First-principles data

AlSb in I-4m2, point defect Sb_Al⁰, under +1.6% of biaxial strain in the (001) plane, 54-atom cell, Al-rich | DFT-PBE (remark: doubtful: it includes the strain energy of another functional's geometry) | formation energy 2.04 eV
GaSb, point defect Ga_Sb⁰, 32-atom cell, Sb-rich | PET-MAD-S 1.6 (machine-learned potential) | formation energy 1.59 eV